Simulation summary

[r2SCAN] Mg3BaGeN4 (I4/m, No. 87): volume per atom = 13.6 A^3/atom
[r2SCAN] BaSrPd (Pnma): volume per atom = 37.0 A^3/atom
[r2SCAN] V3P (P42/n, No. 86): volume per atom = 12.7 A^3/atom
[GW (G0W0@r²SCAN)] Ba7Sr6Hg(O2)14 (P-1), start: r²SCAN: calculated energy gap = 4.08 eV
[r2SCAN] Hf3CuBa16O24 (P-1, No. 2), (01-1) surface: surface energy per unit area = 0.63 J/m^2
[r2SCAN] SrRuO3 (R-3) (remark: the magnetic order is undecided): maximum atomic magnetic moment μ_max = 1.05 μ_B, saturation magnetization = 0.00 T [experimental value: SrRuO3 (Pnma): saturation magnetisation = 0.2 T; SrRuO3 (perovskite, Pnma): ordered moment = 1.4 μB (for Ru, neutron diffraction)]
[r²SCAN+rVV10] InGaTeO6 (P42nm): volume per atom = 11.2 A^3/atom
[r2SCAN] ZrHfN2 (I41/amd, No. 141): compression modulus = 273 GPa
[r2SCAN] MoK2Te2 (Cmce, No. 64): volume per atom = 35.0 A^3/atom
[r²SCAN+U] Bi24Cu7FeO48 (C2): volume per atom = 15.3 A^3/atom
[r2SCAN] Ca3Ba2Si2N6 (C2/m, No. 12), (001) surface (remark: may be polar): surface energy per unit area = 1.70 J/m^2
[r2SCAN] ScGd7Si6O24 (R3, No. 146) (remark: the magnetic order is undecided): maximum atomic magnetic moment μ_max = 6.88 μ_B, saturation magnetization = 0.17 T, E(lowest non-FM order) − E(FM) = -1 meV per magnetic atom
[r2SCAN] Sc4CsS6 (P2/m, No. 10): compression modulus = 43 GPa
[r2SCAN] BiSc3B4O12 (R-3, No. 148): formation energy = -2.95 eV/atom
[r²SCAN+rVV10] ZrCsTe2 (R-3m, No. 166): compression modulus = 33 GPa
[r2SCAN] AlBeHgCuTe4 (I-4, No. 82): ion-clamped dielectric constant (r²SCAN) = 9.13
[r²SCAN+rVV10] SnSc2S4 (C2/m, No. 12): mean specific surface energy of the Wulff polyhedron = 0.40 J/m^2, Wulff area ratio A_{hkl}/A_total for the dominant form = 49 %, flatness of the Wulff construction = 2.43, degree of elongation of the equilibrium particle shape = 1.05, equilibrium crystal shape (ECS) sphericity Ψ = 0.77, formation energy ΔEf for a 5 nm crystallite = -1.597 eV/atom
[r²SCAN+rVV10] Li2Pd5AlI4 (I4/mmm): calculated energy gap = 0.00 eV
[r2SCAN] Cr2AlCoCa2O8 (P21/c, No. 14): calculated minimum vertical gap between the valence and conduction bands = 1.79 eV
[r2SCAN] Ti20Sc4N13 (C2/m, No. 12): formation energy = -1.49 eV/atom
[r²SCAN+U (on a learned potential's structures, which DFT didn't relax again where its forces were small, with any size correction from that potential's own relaxations)] NiO (P63/mmc, No. 194), ion: O, by: vacancy, directions: 1: O vacancy migration barrier along the lowest-energy path = 2.00 eV
[r2SCAN] Al2Te3 (P61, No. 169): net spin moment = 0.00 μB per atom
[r²SCAN+U] AgMo3O10 (P2/c): maximum atomic magnetic moment μ_max = 0.45 μ_B, saturation magnetization = 0.00 T, E(lowest non-FM order) − E(FM) = -16 meV per magnetic atom
[LDA] L12 YAl3 (Pm-3m): rigidity modulus = 70 GPa, Young's modulus = 166 GPa
[r²SCAN+rVV10] CoLa16Te15 (Im-3m, No. 229): maximum atomic magnetic moment μ_max = 1.18 μ_B, saturation magnetization = 0.00 T, spin polarization ratio at the Fermi energy (absolute value) = 0.00 %, E(lowest non-FM order) − E(FM) = -35 meV per magnetic atom
[r2SCAN] Nb2YKCl12 (P4/mcc, No. 124): ion-clamped dielectric constant (r²SCAN) = 3.62
[HSE06] C53O (R3m, No. 160): net spin moment = 0.00 μB per atom
[HSE06] SnCd3SF6 (Pc, No. 7): calculated energy gap = 2.55 eV
[PBEsol] TiGe (Pnma, No. 62): rigidity modulus = 80 GPa, Young's modulus = 202 GPa
[HSE06] In3GaO6 (Pna21): calculated minimum vertical gap between the valence and conduction bands = 2.93 eV, calculated Eg^SOC = 2.92 eV, ρ = 6.66 g cm⁻³, energy relative to competing phases = 40 meV/atom
[r2SCAN] Pt4Ni3CoMn (Cm, No. 8): ρ = 14.73 g cm⁻³, energy relative to competing phases = 97 meV/atom, E_coh = 5.14 eV/atom, D(EF) = 0.68 per eV per atom
[r2SCAN] Al4RuCo3 (Im-3m, No. 229), (110) surface, spin polarisation off: surface energy per unit area = 2.56 J/m^2